First-principles data

Task: estimate the PBEsol+D3(BJ) result for rhombohedral Na2HCl (No. 166) (-1% biaxial strain in the (10-10) plane).
Answer: strain energy 0.566 meV atom⁻¹ and mean in-plane stress σ∥ (positive = tensile) -0.514 GPa

Q: What does GGA-PBE give for a sheet of WS2 (-1.5% uniaxial strain in its plane, at right angles to a shortest lattice vector)?
A: The strain energy is 3.131 meV atom⁻¹ and the uniaxial membrane stress (negative in compression) is -2.131 N/m.